Sc3Ni2RhSn3 (space group P-62m)
functional: r2SCAN
interband ε2 (3 eV): 15
interband ε2 (5 eV): 8.3

TaNb3W2Mo6 (space group Immm)
functional: r2SCAN
interband ε2 (3 eV): 19
interband ε2 (5 eV): 22

monoclinic BaAu₂BiSb (space group #11)
functional: r²SCAN+rVV10
interband ε2 (0.5 eV): 46
interband ε2 (0.75 eV): 33
interband ε2 (1 eV): 20
interband ε2 (1.25 eV): 20
interband ε2 (1.5 eV): 18
interband ε2 (2 eV): 16

rhombohedral Ba₂LaIr (space group #160)
functional: r2SCAN
interband ε2 (3 eV): 8.1
interband ε2 (5 eV): 3.6

Sr2In7Sn (space group P-4m2)
functional: r2SCAN
interband ε2 (3 eV): 15
interband ε2 (5 eV): 3.2

monoclinic AgCoSe₂ (space group #11)
functional: r2SCAN
interband ε2 (3 eV): 9.9
interband ε2 (5 eV): 7.1

tetragonal gallium bismuthide (GaBi) (space group #129)
functional: r²SCAN+rVV10
interband ε2 (0.5 eV): 43
interband ε2 (0.75 eV): 24
interband ε2 (1 eV): 25
interband ε2 (1.25 eV): 25
interband ε2 (1.5 eV): 21
interband ε2 (2 eV): 24

monoclinic Ca₂Cu₃Ga₂ (space group #12)
functional: r2SCAN
interband ε2 (3 eV): 7.3
interband ε2 (5 eV): 5.4

V6MnAl (space group Pm-3)
functional: r2SCAN
interband ε2 (0.5 eV): 107
interband ε2 (0.75 eV): 91
interband ε2 (1 eV): 68
interband ε2 (1.25 eV): 57
interband ε2 (1.5 eV): 47
interband ε2 (2 eV): 28

tetragonal CeCo₄B₄ (space group #137)
functional: r2SCAN
interband ε2 (3 eV): 15
interband ε2 (5 eV): 8.5

MgAgIn2 (space group I4/mmm)
functional: r2SCAN
interband ε2 (0.5 eV): 141
interband ε2 (0.75 eV): 81
interband ε2 (1 eV): 57
interband ε2 (1.25 eV): 45
interband ε2 (1.5 eV): 33
interband ε2 (2 eV): 18

tetragonal TiTa₂Nb (space group #123)
functional: r2SCAN
interband ε2 (3 eV): 17
interband ε2 (5 eV): 17

LaY3Al4 (space group P4/mmm)
functional: r2SCAN
interband ε2 (0.5 eV): 4.8
interband ε2 (0.75 eV): 11
interband ε2 (1 eV): 23
interband ε2 (1.25 eV): 37
interband ε2 (1.5 eV): 39
interband ε2 (2 eV): 32

monoclinic Mg₈SnBi₂ (space group #12)
functional: r2SCAN
interband ε2 (3 eV): 13
interband ε2 (5 eV): 2.9

orthorhombic Sn₂Se₂S (space group #36)
functional: r²SCAN+rVV10
interband ε2 (3 eV): 16
interband ε2 (5 eV): 8.4

NaMo6Se8 (space group R-3)
functional: r2SCAN
interband ε2 (3 eV): 12
interband ε2 (5 eV): 12

tetragonal TiCo₄Si₂ (space group #136)
functional: r2SCAN
interband ε2 (3 eV): 13
interband ε2 (5 eV): 7.7

YAu2ZnGa2 (space group P-3m1)
functional: r2SCAN
interband ε2 (3 eV): 15
interband ε2 (5 eV): 6.7

cubic MgPdSn (space group #216)
functional: r2SCAN
interband ε2 (0.5 eV): 49
interband ε2 (0.75 eV): 32
interband ε2 (1 eV): 17
interband ε2 (1.25 eV): 7.2
interband ε2 (1.5 eV): 4.1
interband ε2 (2 eV): 1.9

cubic K₂YbCuCl₆ (space group #225)
functional: r²SCAN+rVV10
interband ε2 (3 eV): 0.09
interband ε2 (5 eV): 0.79

Ru2MnSn (space group Fm-3m)
functional: r2SCAN
interband ε2 (0.5 eV): 26
interband ε2 (0.75 eV): 27
interband ε2 (1 eV): 24
interband ε2 (1.25 eV): 21
interband ε2 (1.5 eV): 22
interband ε2 (2 eV): 21

tetragonal SrCa₂PdN (space group #123)
functional: r2SCAN
interband ε2 (0.5 eV): 4.7
interband ε2 (0.75 eV): 3.1
interband ε2 (1 eV): 1.9
interband ε2 (1.25 eV): 1.6
interband ε2 (1.5 eV): 2.5
interband ε2 (2 eV): 10

orthorhombic ScPdAg (space group #63)
functional: r2SCAN
interband ε2 (3 eV): 9.2
interband ε2 (5 eV): 11

Ca7Al3N2 (space group Cmmm)
functional: r2SCAN
interband ε2 (0.5 eV): 5.1
interband ε2 (0.75 eV): 6.5
interband ε2 (1 eV): 7.0
interband ε2 (1.25 eV): 5.9
interband ε2 (1.5 eV): 6.8
interband ε2 (2 eV): 8.9

ScHfGa2 (space group P4/mmm)
functional: r2SCAN
interband ε2 (3 eV): 17
interband ε2 (5 eV): 12

orthorhombic Cu₄In₃Sn (space group #25)
functional: r2SCAN
interband ε2 (3 eV): 9.6
interband ε2 (5 eV): 4.5

monoclinic Nb₂PdSi₂ (space group #12)
functional: r2SCAN
interband ε2 (3 eV): 15
interband ε2 (5 eV): 11

Ir (space group R-3m)
functional: r2SCAN
interband ε2 (0.5 eV): 48
interband ε2 (0.75 eV): 52
interband ε2 (1 eV): 47
interband ε2 (1.25 eV): 44
interband ε2 (1.5 eV): 47
interband ε2 (2 eV): 36

HfRh (space group Immm)
functional: r2SCAN
interband ε2 (3 eV): 12
interband ε2 (5 eV): 15

monoclinic ZrPd₈In₂ (space group #12)
functional: r2SCAN
interband ε2 (3 eV): 15
interband ε2 (5 eV): 6.4

orthorhombic ScNiSi₂ (space group #71)
functional: r2SCAN
interband ε2 (0.5 eV): 44
interband ε2 (0.75 eV): 29
interband ε2 (1 eV): 21
interband ε2 (1.25 eV): 22
interband ε2 (1.5 eV): 23
interband ε2 (2 eV): 19

trigonal Mg₇IrPt₂ (space group #156)
functional: r2SCAN
interband ε2 (3 eV): 7.8
interband ε2 (5 eV): 2.6